First-principles data

When PdSi (Pm-3m) is calculated with PET-OMAD-S (machine-learned potential), the elastic Debye temperature is 209.2 K. When Ta<sub>4</sub>CN (P31m) is calculated with PET-MAD-S 1.6 (machine-learned potential), the elastic Debye temperature is 402.3 K.